Calculated properties

## gas-phase abstraction Ru(C2H5)Cp(CO)2 + Br → Ru(CH3CH)Cp(CO)2 + HBr
ωB97X-D3(BJ) results
Hirshfeld charge of Ru in the first product: 0.33 e
new Br–H bond length in the second product: 1.42 Å
Br-H Mayer BO (bond formed, product 2): 0.99
charge on the bromine centre in the second product by Hirshfeld partitioning: -0.10 e